Calculated properties

Calculations on Fe6Ga6Sc (Immm, No. 71) with r2SCAN+DMFT at 600 K with a fixed double counting, paramagnetic, from the conductivity under 0.5 eV yield a plasma energy ħω_p from σ_1(ω) below 0.5 eV in dynamical mean-field theory of 3.82 eV.

With r2SCAN+DMFT at 600 K with a fixed double counting, paramagnetic, from the conductivity under 0.5 eV, we obtain for Fe7Ti (Im-3m, No. 229) a plasma energy ħω_p from σ_1(ω) below 0.5 eV in dynamical mean-field theory of 5.01 eV.

With r2SCAN+DMFT at 600 K with no U on the anions, paramagnetic, from the conductivity under 0.5 eV, we obtain for GeN2Ti4 (Cmcm, No. 63) a plasma energy ħω_p from σ_1(ω) below 0.5 eV in dynamical mean-field theory of 3.69 eV.

Calculations on Co3FeZr2 (R-3m, No. 166) with r2SCAN+DMFT at 600 K with a fixed double counting, paramagnetic, from the conductivity under 0.5 eV yield a plasma energy ħω_p from σ_1(ω) below 0.5 eV in dynamical mean-field theory of 4.37 eV.

With r2SCAN+DMFT at 600 K with a fixed double counting, paramagnetic, from the conductivity under 0.5 eV, we obtain for Fe3Co4Si (I4/mmm) a plasma energy ħω_p from σ_1(ω) below 0.5 eV in dynamical mean-field theory of 4.05 eV.

With r2SCAN+DMFT at 600 K with a fixed double counting, paramagnetic, from the conductivity under 0.5 eV, we obtain for Fe7Ir (Im-3m, No. 229) a plasma energy ħω_p from σ_1(ω) below 0.5 eV in dynamical mean-field theory of 5.41 eV.

With PBEsol+DMFT at 600 K with no U on the anions, paramagnetic, from the conductivity under 0.5 eV, we obtain for Co3In2O8 (C2/m) a plasma energy ħω_p from σ_1(ω) below 0.5 eV in dynamical mean-field theory of 1.39 eV.

With r2SCAN+DMFT at 600 K with a fixed double counting, paramagnetic, from the conductivity under 0.5 eV, we obtain for ZrFe4Si2 (Pnnm) a plasma energy ħω_p from σ_1(ω) below 0.5 eV in dynamical mean-field theory of 3.81 eV.

With r2SCAN+DMFT at 600 K with a fixed double counting, paramagnetic, from the conductivity under 0.5 eV, we obtain for TbFe4C (P6/mmm) a plasma energy ħω_p from σ_1(ω) below 0.5 eV in dynamical mean-field theory of 4.23 eV.

With r2SCAN+DMFT at 600 K with a fixed double counting, paramagnetic, from the conductivity under 0.5 eV, we obtain for B6Co12Gd (R-3m, No. 166) a plasma energy ħω_p from σ_1(ω) below 0.5 eV in dynamical mean-field theory of 4.23 eV.

With PBEsol+DMFT at 600 K with no U on the anions, paramagnetic, from the conductivity under 0.5 eV, we obtain for Fe10O29Sr10 (Pmmm, No. 47) a plasma energy ħω_p from σ_1(ω) below 0.5 eV in dynamical mean-field theory of 2.00 eV.

Calculations on B3CoMn (Cmcm, No. 63) with r2SCAN+DMFT at 600 K with a fixed double counting, paramagnetic, from the conductivity under 0.5 eV yield a plasma energy ħω_p from σ_1(ω) below 0.5 eV in dynamical mean-field theory of 3.80 eV.